First-principles data

B2 HfRu (space group Pm3̄m, cubic); r2SCAN; density of states within about 0.2 eV of the Fermi level 0.181 states/eV per atom; mean Fermi velocity 7.055 10⁵ m/s; Drude plasma energy (mean over directions) 4.181 eV; resistivity times mean free path, ρλ (mean over directions) 23.19 10⁻¹⁶ Ω m²